First-principles data

HISS run on rhombohedral lanthanum aluminate, N atom occupying an O lattice site, total spin moment of 0 μB in the +3 charge state and 1 μB in the +2 charge state, with a metastable structure in the +3 charge state (remark: a lower electronic state was found; one charge is never the lowest (negative U); the carrier changes its orbital on the way; one vibration describes it poorly; from an extrapolated curve; such barriers missed their lab check, and real ones can be far lower) finished: classical electron capture barrier at charge +3 from the configuration coordinate diagram = 0.07 eV